We ran MACE-MPA-0+D3(BJ) (machine-learned potential) on LaO3Sc (C2/m, monoclinic) and found that its formation energy per atom is -3.65 eV/atom.
When InN2Sc (C2/m, monoclinic) is calculated with DFT-r2SCAN, the formation energy per atom is -1.04 eV/atom.
We ran DFT-r2SCAN on Pb3SSeTe (P3m1, trigonal) (remark: doubtful: it includes the strain energy of another functional's geometry) and found that its formation energy per atom is -0.62 eV/atom.
We ran PBE+D3(BJ) on HfZr2S6 (C2/m) and found that its formation energy per atom is -1.69 eV/atom.
We ran DFT-PBEsol on Ge3SSb2Se2Te3 (Cm, monoclinic) and found that its formation energy per atom is -0.12 eV/atom.
When BiSbSeTe2 (R3m, rhombohedral) is calculated with r2SCAN+D3(BJ) (remark: doubtful: it includes the strain energy of another functional's geometry), the formation energy per atom is -0.26 eV/atom.
We ran optB86b-vdW on GeNi2Si (P21/m, monoclinic) (remark: doubtful: it includes the strain energy of another functional's geometry) and found that its formation energy per atom is -0.41 eV/atom.
We ran MACE-MPA-0 (machine-learned potential) on a 2D slab of 4H-S2Sn (1 layer thick) (remark: doubtful: it includes the strain energy of another functional's geometry) and found that its formation energy per atom is -0.38 eV/atom.
We ran r2SCAN+rVV10 on a sheet of As2Se3 (C2/m) (1 layer) (remark: doubtful: it includes the strain energy of another functional's geometry) and found that its formation energy per atom is -0.03 eV/atom.
We ran DFT-PBE on C6Ta5Zr (P-3m1, trigonal) and found that its formation energy per atom is -0.72 eV/atom.
We ran PBEsol+D3(BJ) on Mg6SeTe5 (Cm, monoclinic) (remark: doubtful: it includes the strain energy of another functional's geometry) and found that its formation energy per atom is -0.81 eV/atom.
We ran PET-MAD-S 1.6 (machine-learned potential) on N5Ti4Zr4 (P-4m2, tetragonal) and found that its formation energy per atom is -1.55 eV/atom.